DFT results

compound & space group & case & method & result \\
\hline
ScAgTe2 & P-3m1 & (11-20) surface, 10.4 Å film & HSE06 hybrid DFT & ⟨d_NN⟩ 2.833 Å; slab thickness between the outermost nuclei 9.054 Å; minimum interatomic distance 2.771 Å \\
TiHf2Te6 & R-3, No. 148 & 2D slab, 2-layer & r²SCAN+D3(BJ) & ⟨d_NN⟩ 2.815 Å; out-of-plane distance between the outermost atoms 10.20 Å; average layer-to-layer distance 6.731 Å \\
(110)-oriented NiIr3 surface & Pmmm, No. 47 & 6.5 Å slab & r2SCAN meta-GGA & ⟨d_NN⟩ 2.591 Å; slab thickness between the outermost nuclei 4.257 Å; minimum interatomic distance 2.552 Å \\
(100)-oriented Mn2ZrB2 surface & I4/mmm, No. 139 & 10.1 Å slab & r2SCAN meta-GGA & ⟨d_NN⟩ 2.096 Å; slab thickness between the outermost nuclei 9.025 Å; minimum interatomic distance 1.659 Å \\